Compound & Case & Functional & Remark & Result \\
\hline
C on Si's site near the interface of SiO2 on the polar faces of 4H-SiC & 2.1 Å into the amorphous SiO2 from interface 1, the Si face, (0001), of 4H-SiC against SiO2, at a site bonded to 4 O & r2SCAN meta-GGA & one site in one model; one charge is only metastable; includes a wider rearrangement of the stack; the same calculation in HSE06 missed its lab check & thermodynamic charge-state transition energy (+1/0) measured from the valence band top of 4H-SiC -1.57 eV \\
interstitial C near the interface of Al2O3 on 4H-SiC(0001) & 4.4 Å into the 4H-SiC from interface 1, the Si face, (0001), of 4H-SiC against Al2O3, bonded to 1 C + 2 Si at charge +2, bonded to 1 C + 3 Si at charge -2 & HSE06 hybrid DFT & one site in one model; this method missed its lab check & thermodynamic charge-state transition energy (-1/-2) measured from the valence band top of 4H-SiC 2.78 eV; -1/-2 transition level below the CBM of 4H-SiC 0.35 eV; -1/-2 CTL referenced to the VBM of amorphous Al$_2$O$_3$ 4.31 eV; (-1/-2) charge transition level below the CBM of amorphous Al$_2$O$_3$ 1.13 eV \\